{"compound": "a-InGaZnO4 obtained at a quenching rate of 3 K ps⁻¹", "system": "O atom (bonded to 1 In and 3 Zn; to 1 In and 2 Zn without the defect; 2.68 Å from the defect) at interstitial H (charge -1; as H on metal; nearest metals Ga at 1.6 Å, In at 2.1 Å, Zn at 2.6 Å, Zn at 3.2 Å and Zn at 3.3 Å)", "method": "HSE06 on r2SCAN geometries", "remark": "such values missed their lab check; a learned potential made the glass; usually not the lowest form at this charge; includes a lasting rearrangement of the glass", "¹⁷O QCC (C_Q) [MHz]": 4.58}